Formula & Symmetry & Method & Result \\
\hline
C9H11Br2NO2 & P-1 & hybrid DFT (HSE06) & calculated least direct gap 4.08 eV; calculated band gap with spin-orbit coupling 4.08 eV \\
Sn2UF8 & C2/m & hybrid DFT (HSE06) & calculated least direct gap 3.54 eV \\